Computed values

diamond cubic Si (space group Fd-3m), Zn on Si's site, neutral, 2 unpaired electrons
functional: r²SCAN
remark: rough, as its electronic state depends on the k-points; sensitive to a small gap between the defect's levels
Zn–Si stretching force constant for the nearest Si atom: 7.1 eV/Å²
bond-stretching force constant between zinc and each of its 2nd to 4th closest silicon atoms: 3.6 eV/Å²